At the DFT-HSE06 level, the (11-20) surface of Rb2NaAs (space group P63/mmc) (10.8 Å film) shows an average nearest-neighbour interatomic distance of 3.206 Å, a geometric slab thickness excluding atomic radii of 8.823 Å and a minimum atomic pair distance r_min of 2.850 Å.
According to DFT (LDA), a neutral missing lead atom (v_Pb) (next to 5 Se and 1 Te) in triclinic Pb5CdSe3Te3 (space group P1) (24-atom cell, from the pure elements) has an E_f of 1.88 eV.
At the DFT-r2SCAN level, orthorhombic Zr2Ni3 (space group Cmce) shows a formation energy of -0.38 eV/atom.
According to HISS, Sn substituting for Nb (site 3 of 7) in Ti3Nb13 (space group Amm2) (1 in 26) (remark: doubtful: the cells may differ in a second way, such as a distortion that only some of them made, so their differences needn't come from the stated change) has an average DOS within approximately ±0.4 eV of the Fermi level of 1.025 states/eV per atom.
According to DFT-HSE06, orthorhombic Mg3PdCu(100) surface (space group Cmcm) (4.5 Å film) has a computed band gap of 0.00 eV.
According to DFT-PBEsol, tetragonal Ru4FeGa5 (space group P4/mmm) has a C13 of 169.6 GPa, a C33 of 311.2 GPa, a C44 of 121.0 GPa, a maximum spin magnetic moment on a single atom of 1.252 μB, a ν (Hill average) of 0.298 and a longitudinal wave velocity of the polycrystalline aggregate of 5.631 km/s.
At the vdW-DF2 level, trigonal CsRhSe2(11-20) surface (space group P-3m1) (7.7 Å film) shows an EA of 3.17 eV.
At the DFT-r2SCAN level, orthorhombic Al2MnWO8(010) surface (space group Cmmm) (9.7 Å film) shows an average nearest-neighbour interatomic distance of 1.856 Å, a geometric slab thickness excluding atomic radii of 8.963 Å and a minimum atomic pair distance r_min of 1.795 Å.
According to PBEsol+SOC, DyPd2In (space group Fm-3m) has a magnetic moment of 1.19 Bohr magnetons per atom.
According to DFT-r2SCAN, monoclinic ZrTe2(010) surface (space group C2/m) (5.8 Å film) has a specific surface energy of 0.88 J/m^2.
At the DFT (LDA) level, a (010) film of Ba5ZnIn2 (about 7 Å thick (on the ordered crystal's own axes), with La for the outermost Ba) shows an average DOS within approximately ±0.2 eV of the Fermi level of 1.442 states/eV per atom.
At the DFT (LDA) level, rhombohedral BaPdAg2 (space group R-3m) shows a V/N of 24.1 Å3/atom.
According to DFT-PBEsol, the (010) surface of ScTi2N3 (space group Immm) (6.4 Å film) has an average DOS within approximately ±0.2 eV of the Fermi level of 0.373 states/eV per atom.
At the DFT-PBEsol level, the (110) surface of TaNb4CN4 (space group I4mm) (6.6 Å film) shows an average DOS within approximately ±0.2 eV of the Fermi level of 0.647 states/eV per atom.
According to DFT-HSE06, orthorhombic LuScMn4C4 (space group F222) has an average DOS within approximately ±0.4 eV of the Fermi level of 0.304 states/eV per atom.
According to PET-OMat-S (machine-learned potential), the (110) surface of Pt4Pd5Zn4 (space group I4/m) (13.7 Å film) has a specific surface energy of 1.56 J/m^2.
According to DFT (LDA), orthorhombic CaRhZn(110) surface (space group Pnma) (11.1 Å film) has an average DOS within approximately ±0.2 eV of the Fermi level of 0.457 states/eV per atom.
According to DFT-HSE06, tetragonal NiAu4Cu5(110) surface (space group P4/mmm) (4.1 Å film) has a computed band gap of 0.00 eV.
At the DFT-r2SCAN level, tetragonal Pt5PdCu4(110) surface (space group P4/mmm) (7.7 Å film) shows an average nearest-neighbour interatomic distance of 2.615 Å, a geometric slab thickness excluding atomic radii of 5.968 Å and a minimum atomic pair distance r_min of 2.584 Å.
At the rev-vdW-DF2 level, Na substituting for Ca in Ca3InO (space group Pm-3m) (16.7% Na) shows an average DOS within approximately ±0.4 eV of the Fermi level of 0.502 states/eV per atom.
At the DFT-r2SCAN level, BeZnTe2 (space group I-42d) shows a reciprocal of the direction-averaged inverse hole effective mass of 0.275 m_e.
At the DFT-HSE06 level, hexagonal HCoOCl (space group P63mc) shows a cell parameter a of 3.374 Å, a c-axis lattice parameter of 10.53 Å, a ρ of 3.564 g cm⁻³, an average nearest-neighbour interatomic distance of 1.633 Å and a minimum atomic pair distance r_min of 0.965 Å.
According to r2SCAN+D3(BJ)+SOC, tetragonal VMo(101) surface (space group P4/nmm) (10.9 Å film) has a work function φ of 4.17 eV.
At the AK13 level, a copper atom occupying a titanium lattice site (Cu_Ti) in geikielite (MgTiO3) (space group R-3) (12.5% Cu) shows a computed maximum gap around the Fermi energy of 2.427 eV and a computed energy gap between occupied and unoccupied states of 0.000 eV. Experimentally, undoped MgTiO3 (R-3) has a band gap of 3.7 eV (298 K).
At the DFT-HSE06 level, a neutral Si vacancy in Ta2RuCoSi2 (space group R-3m) (24-atom cell) shows an average DOS within approximately ±0.4 eV of the Fermi level of 0.491 states/eV per atom.
At the MACE-MPA-0 (machine-learned potential) level, orthorhombic TaV2Ge6 (space group C222) shows a shear modulus (VRH average) of 109.9 GPa, a Young's modulus (Voigt–Reuss–Hill average) of 271.3 GPa, a ν (Hill average) of 0.234, a longitudinal wave velocity of the polycrystalline aggregate of 6.045 km/s, a polycrystalline transverse sound velocity of 3.560 km/s and an elastic-constant Debye temperature T_D of 473.2 K.
According to optB88-vdW, a molybdenum atom occupying a palladium lattice site (Mo_Pd) in L12 Pd3Sn (space group Pm-3m) (1 in 24) (remark: doubtful: the moment doesn't fit the electron count, so bands are partly filled on this k-mesh) has a total spin moment m_s of the cell of 2.588 μB and a maximum spin magnetic moment on a single atom of 1.337 μB.
According to DFT-HSE06, a neutral Se vacancy in La2AsSe (space group Pmmn) (32-atom cell) has an average DOS within approximately ±0.4 eV of the Fermi level of 0.343 states/eV per atom.
At the DFT-PBEsol level, a titanium atom occupying a molybdenum lattice site (Ti_Mo) (site 1 of 4) in trigonal Mo2Ru3Co2 (space group P3m1) (8.33% Ti) shows a cell parameter a of 2.684 Å, a c-axis lattice parameter of 29.52 Å, a ⟨d_NN⟩ (dopant site, 12-fold coordination) of 2.671 Å and a change in average atomic volume of -0.075 %.
According to DFT-HSE06, hexagonal Hf3Ir3GaGe2(10-10) surface (space group P-62m) (5.6 Å film) has a computed band gap of 0.00 eV.
At the revTPSS level, Nb2VIr5 (space group Amm2) (remark: doubtful: it includes the strain energy of another functional's geometry) shows a formation energy of -0.51 eV/atom.
According to DFT-r2SCAN, neutral thallium on the palladium site (Tl_Pd) in tetragonal Tl2PdBr4 (space group P4/mmm) (28-atom cell) has a total spin moment m_s of the cell of 1 μB and a maximum spin magnetic moment on a single atom of 0.209 μB.